At the PBEsol level, monoclinic Bi₂Ti₆O (C2/m, no. 12) shows a volume per atom of 16.9 Å^3/atom.
At the r2SCAN level, tetragonal GaKGeO₄ (I4̄, no. 82) (uniaxial [110] strain of -1%) shows a volume per atom of 16.4 Å^3/atom.
As measured, HfO2 (monoclinic, P21/c) has a band gap of 5.7 eV. According to HSE06, orthorhombic hafnium dioxide (HfO₂) (Pbca, no. 61) has a theoretical band gap of 6.00 eV.
According to r2SCAN, PbSn2Se3 (P-3m1) has a cell length a of 4.294 Å, a cell length c of 10.53 Å, a mass per unit volume of 6.732 g/cc and an avg. NN distance r_NN of 3.026 Å.
As measured, unstrained SiC (6H, P63mc) has an electron mass of 0.69 m_e. According to optB88-vdW, moissanite-6H (carborundum) (sheared by +2.25% between the [11̄00] and [112̄0] axes) has an electron effective mass of 0.49 m0.
According to PBE0, trigonal La₂Cs₂TeSe₃ (P3m1, no. 156) ((112̄0) biaxial strain, ε = +3%) has a theoretical band gap of 2.91 eV.
According to Stillinger-Weber (force field), a two-dimensional crystal of tungsten disulphide (WS₂) has a lowest optical-branch frequency at the BZ center (negative for an imaginary mode) of 276.9 cm^-1.
According to r2SCAN, trigonal Sr₄Au₄AsPBi₂ (P3m1, no. 156) (fixed Sr₄Ag₄AsPBi₂ cell) has an avg. NN distance r_NN of 2.938 Å and a ⟨d⟩ from the Au site to its 3 NNs of 2.721 Å.
According to BLYP, tetragonal ZnIr₄Ca₂Si₃ (P4̄m2, no. 115) (remark: doubtful: it includes the strain energy of another functional's geometry) has a formation enthalpy of -0.82 eV atom⁻¹.
According to SevenNet-0 (machine-learned potential), orthorhombic PdNb₅ (Cmmm, no. 65) has a K_0 of 188 GPa.
At the r2SCAN level, orthorhombic Ir₁₃Mn₃ (Amm2, no. 38) (remark: not the ground state) shows a theoretical band gap of 0.00 eV.
According to r2SCAN, ZrCo5NiGe6 (Cmm2) (+1% biaxial strain in the (010) plane) has a volume per atom of 13.3 Å^3/atom.
According to LDA, tetragonal NiCa₂O₃Br (P4/nmm, no. 129) has a density of electronic states g(E) within roughly 0.4 eV on either side of the Fermi level of 0.337 states/eV per atom, a spin polarisation near the Fermi level of 11.51 % and a largest local magnetic moment (spin contribution) of 0.607 μ_B.
According to r2SCAN, orthorhombic RuUB₄ (Cmmm, no. 65) (uniaxial [001] strain of +3%) has a volume per atom of 10.2 Å^3/atom.
According to PBEsol, orthorhombic Ga₂CaTe₄ (Cccm, no. 66) has a formation enthalpy of -0.66 eV atom⁻¹.
According to PET-OMat-S (machine-learned potential), monoclinic Al₂NiCo (P2₁/m, no. 11) has a lowest optical-branch frequency at the BZ center (negative for an imaginary mode) of 123.8 cm^-1.